amorphous form of InGaZnO4, Zn atom (bonded to 4 O; 3.81 Å from the defect) at an O vacancy (charge 0; the missing O was bonded to 2 In and 2 Zn; nearest metals In at 1.4 Å, Zn at 1.8 Å, In at 2.4 Å, Zn at 2.8 Å and In at 3.8 Å) | LAK on r²SCAN geometries (remark: such values missed their lab check; a learned potential made the glass) | nuclear quadrupole coupling constant C_Q of ⁶⁷Zn: 36.7 MHz
alpha-aluminum trifluoride, interstitial molybdenum (Mo_i) | r²SCAN with HSE06 band edges (remark: a lower state may be missing; less sure for a partly filled d or f shell; the host's gap may be too narrow) | trap level Et − Ev (1+/0): 7.42 eV | trap depth Ec − Et (1+/0): 3.09 eV | trap level Et − Ev (0/1-): 8.68 eV | trap depth Ec − Et (0/1-): 1.84 eV | trap level Et − Ev (1-/2-): 10.20 eV | trap depth Ec − Et (1-/2-): 0.31 eV
isolated Rh⁰–Pb⁰ atom pair, lowest electronic state found, relative to the separated-atom limit | scalar-relativistic PBE0 (remark: not checked against measurements; lacks spin-orbit coupling, which matters here) | interaction energy ΔE_int at 1.1 Å: 198.7 eV | interaction energy ΔE_int at 1.2 Å: 129.6 eV | interaction energy ΔE_int at 1.3 Å: 84.88 eV | interaction energy ΔE_int at 1.4 Å: 54.78 eV | interaction energy ΔE_int at 1.5 Å: 34.48 eV | interaction energy ΔE_int at 1.6 Å: 21.09 eV
hydroxylated monoclinic ZrO2 (-111) surface with a bridging OH density of 4.5 nm⁻², reaction C2H3O2* + H2 → AcOH + H* at a full inhibitor layer of acetic acid (bound by AcOH + OH* → C2H3O2* + H2O; 4.5 per nm²), surface cell area 1.33 nm² | rev-vdW-DF2//r²SCAN+rVV10 (remark: r2SCAN+rVV10 missed its lab check on layers' densities and losses; an unconfirmed saddle) | surface reaction barrier starting from the adsorbed state: 1.10 eV | ETS relative to the separated reactants: 0.92 eV
(0001) face of beta-Si3N4 carrying 6.0 NH2 sites and 6.0 NH sites per nm², gain peak (mostly the N-H stretch of hydrogen-bonded NH bonded to two Si) in the infrared difference spectrum (after less before, reacting groups only, field normal to the surface, 20 cm-1 line width) of the step N-H* + SiH3(NiPr2) → N-SiH3* + HNiPr2, 1.5 nm² surface cell | r²SCAN+rVV10 (remark: such values missed their lab check in r2SCAN+rVV10; the product may have lower forms) | band position (harmonic approximation): 3403 cm⁻¹
α-PbO2-type TiO2 with 1 Mg for Ti and 2 Ta for Ti in 16 formula units, lowest arrangement found, stress-free, space group C2 | r²SCAN+rVV10 (remark: not checked against measurements; the α-PbO2-type cell's phonons weren't tested) | min(a, b, c): 4.563 angstrom | intermediate unit-cell length: 4.920 angstrom | maximum cell edge length, max(a, b, c): 5.529 angstrom | V/Z: 31.03 Å3 | maximum atomic displacement from ideal positions: 0.13 angstrom
Ni adatom on free-standing 1L 1H-TaS2 with one top-face S atom exchanged for O | RPBE on rev-vdW-DF2 geometries (remark: the same calculation in r2SCAN+rVV10 missed its lab check) | maximum binding energy over all sites, relative to the free atom (positive = bound): 3.65 eV | ΔETS for atom permeation, referenced to the gas-phase atom: -1.27 eV | energy at the most stable site relative to an adatom on the pristine sheet: -0.20 eV | ETS for penetration vs. adatom on the pristine sheet: 2.18 eV
amorphous MoO3 with 4.1 × 10¹⁴ OH/cm² (model of Mo native oxide), reaction Ru(tmm)(CO)3 → C7H5O3Ru* + H* (by C-H scission; Ru(tmm)(CO)3 = tricarbonyl(trimethylenemethane)ruthenium), surface cell area 1.46 nm² | optB88-vdW//r²SCAN+rVV10 (remark: not checked against measurements; one patch of a glass that a learned potential made) | final-state energy with products adsorbed, relative to reactants at infinite separation: -1.06 eV
isolated Ga⁰–I⁰ atom pair, energies in the center-of-mass system, collision at zero impact parameter, lowest state found | scalar-relativistic PBE0 (remark: not checked against measurements) | distance of closest approach r0 at E = 1000 eV: 0.652 angstrom | distance of closest approach r0 at E = 3000 eV: 0.4639 angstrom
OSG (SiCOH) with one methyl group per three Si atoms (modeled as Si30C10O55H30), one NO molecule | rev-vdW-DF2 on r²SCAN+rVV10 geometries (remark: not checked against measurements; the glass is a bond-switching model; the search can miss sites where the gas takes an electron or reacts; in some cells a lower site may be missing) | E_sol (most stable site, vs. free gas, < 0 if bound, median of 5 cells): -0.26 eV
a free-standing (10-10) film of 6 cation layers cut from wurtzite (P63mc) GaN, 2×1 cell, with 1 NH3 taken up on each face per 33 Å² cell | PBEsol on r²SCAN+rVV10 geometries (remark: not checked against measurements) | surface energy σ (mean of both faces, relative to the crystal and free NH3 at 0 K): 0.81 J m-2 | energy above the bulk hexagonal wurtzite phase (P63mc) plus free NH3 at 0 K: 139.6 meV per cation | binding energy per adsorbed NH3 relative to the pristine film (negative for favorable binding): -1.977 eV
gas-phase dissociative electron attachment e⁻ + CF3C≡CH → CF3 + C2H⁻, parent molecule: 3,3,3-trifluoropropyne | CCSD(T)//ωB97X-D3(BJ) (remark: not checked against measurements) | thermochemical onset at 0 K: 2.37 eV
substitutional Pd at the Al site 2.1 Å below the Al/Ni-terminated NiAl(110) surface | rev-vdW-DF2 | height h of Pd above the top atoms of the bare surface: -2.16 angstrom | displacement Δr of Pd from its nominal lattice site: 0.03 angstrom | d_min(Pd–Ni): 2.55 angstrom | d_min(Pd–Al): 2.76 angstrom | net charge on palladium (Bader partitioning): -0.73 e | max. host atom displacement: 0.14 angstrom
O vacancy with added H near the amorphous HfO2/amorphous In2O3 interface, 6.5 Å into the a-In2O3 from interface 1 | r2SCAN (remark: one site in one model; a lower structure may be missing; the passivant doesn't stay bonded at the defect; a nearby site is lower; a lower state of another sort isn't counted; its depth differs with its charge; not checked against measurements) | binding energy versus interstitial H 4.9 Å into amorphous In2O3, positive if bound, p-type limit with EF at the a-In2O3 VBM: -0.10 eV | Eb(H) referenced to H interstitial 4.9 Å inside a-In2O3, bound > 0, EF = midgap of a-In2O3: -0.10 eV | binding energy of H relative to interstitial H at 4.9 Å into the amorphous In2O3, positive for bound, EF at the a-In2O3 CBM: -0.10 eV
(101)-oriented α-cristobalite SiO2 with a single-silanol surface concentration of 4.9 × 10¹⁴ cm⁻², Si atom (in C4H12N2Si; bonded to 2 N, and to O of the surface) of the adsorbed product of the step O-SiH(NMe2)2* + H → O-Si(NMe2)2* + H2 (earlier: SiH(NMe2)3 binds at O-H and loses NMe2 as HNMe2), θ = 0.61 nm⁻² | r²SCAN on r²SCAN+rVV10 geometries (remark: the product may have lower forms) | Si Bader charge (ground state): 2.30 e | atoms-in-molecules (AIM) charge on Si with the core vacancy present and its charge counted: 2.31 e | ground-state local spin moment of Si: 0.25 Bohr magnetons | m_spin at the Si site (core hole present): 0.19 Bohr magnetons | screening electrons gained by the adsorbate with the core hole (Bader count, which overstates charge transfer): 0.23
gaseous Mn(CO)3⁻, triplet, anion of: tricarbonylmanganese | PBE0-D3(BJ)//ωB97X-D3(BJ) (remark: a ground state's spin is unsure) | electronic energy of the S = 2 state relative to the S = 1 state: 0.09 eV
clean molybdenum (110) surface, reaction Mo(PhEt)2 → C16H19Mo* + H* (by C-H scission; Mo(PhEt)2 = bis(ethylbenzene)molybdenum) at a full inhibitor layer of acetic acid (bound by AcOH → C2H3O* + O* + ½ H2; 3.9 per nm²), 10 Pa gas pressure, 1.54 nm² cell | transition-state theory on r²SCAN+rVV10 (remark: not checked against measurements; with estimated vibrations) | Ea(from adsorbed state, 250 °C) in the Arrhenius rate law: 2.46 eV | log10 of the first-order pre-exponential factor for reaction of the adsorbed species in s⁻¹ at 250 °C: 12.5 | log k (base 10, k in s⁻¹) for the surface reaction from the adsorbed state at 250 °C: -11.2 | log10 kr (reverse reaction, kr in s⁻¹) at 250 °C: 4.5 | log10 of the reaction probability per surface collision at 250 °C: -18.5
a single Cu adatom at a B step (with a triangular microfacet) of Cu(111) | transition-state theory on RPBE with r²SCAN+rVV10's prefactor (remark: the same calculation in r2SCAN+rVV10 missed its lab check on barriers) | step-edge diffusion hop rate per path along the lower side of the step at 25 °C: 2.6e+07 s⁻¹ | step-edge diffusion hop rate per path along the lower side of the step at 100 °C: 2.6e+08 s⁻¹ | step-edge diffusion hop rate per path along the lower side of the step at 250 °C: 3.5e+09 s⁻¹ | step-edge diffusion hop rate per path along the lower side of the step at 400 °C: 1.5e+10 s⁻¹
IrCl3···SiH4 precursor complex on the gas-phase silylation pathway to Ir(SiH3)Cl2 + HCl, triplet state | ωB97X-D3(BJ) | d(H–Cl) for the bond formed by the reaction: 2.63 angstrom | H-Cl Mayer bond order (bond formed by the reaction): 0.00
gaseous SnHBr2, name: dibromohydridotin | binary-encounter-Bethe (BEB) theory on Hartree-Fock orbitals with an ωB97M-V threshold (remark: not checked against measurements) | peak total electron-impact ionisation cross-section: 12.2 Å² | electron energy at which the ionization cross section peaks: 58 eV
amorphous oxide of Ga and Zn in the atomic ratio 1:2, H atom (nearest O at 0.977 and 2.46 Å; its O has Ga at 1.91 Å (which has 4 O), Zn at 1.99 Å (4 O), Zn at 2.46 Å (5 O)) at interstitial H (charge 0; as a hydroxyl; nearest metals Ga at 2.4 Å, Zn at 2.5 Å, Ga at 2.6 Å, Zn at 2.7 Å and Zn at 2.8 Å) | LAK on r²SCAN geometries (remark: not checked against measurements; a learned potential made the glass; this form is never the stable one in HSE06) | isotropic ¹H HFCC: -10.7 MHz | weakest principal hyperfine coupling to the hydrogen-1 nucleus: 3.9 MHz | A_mid(¹H) (hyperfine principal value of intermediate magnitude): -13.9 MHz | largest-magnitude eigenvalue of the ¹H hyperfine matrix: -22.1 MHz
gaseous AlH2, name: aluminium dihydride | binary-encounter-Bethe (BEB) theory on Hartree-Fock orbitals with an ωB97M-V threshold (remark: not checked against measurements) | 8 eV total electron ionisation (EI) cross-section: 0.0552 Å² | 10 eV total electron ionisation (EI) cross-section: 0.512 Å² | 12 eV total electron ionisation (EI) cross-section: 0.953 Å² | 15 eV total electron ionisation (EI) cross-section: 1.82 Å² | 20 eV total electron ionisation (EI) cross-section: 3.14 Å² | 30 eV total electron ionisation (EI) cross-section: 4.42 Å²
AlCl3 adsorbed on TiN(111) terminated by a complete F layer on the sites of the next N layer, adsorbed without dissociation, 1.08/nm² | r²SCAN+rVV10 (remark: not checked against measurements; an idealized termination; counts from the monomer, though the vapour can be largely dimers; at best metastable, as a reacted form is lower in r2SCAN+rVV10) | adsorbate binding energy Eb (more negative = stronger binding): -0.79 eV
Co(CO)(NO) on the Si-terminated (111) surface of CoSi2 | rev-vdW-DF2 | intramolecular C–O bond length of the adsorbed species: 1.15 angstrom | intramolecular Co–N bond length of the adsorbed species: 1.94 angstrom | intramolecular N–O bond length of the adsorbed species: 1.42 angstrom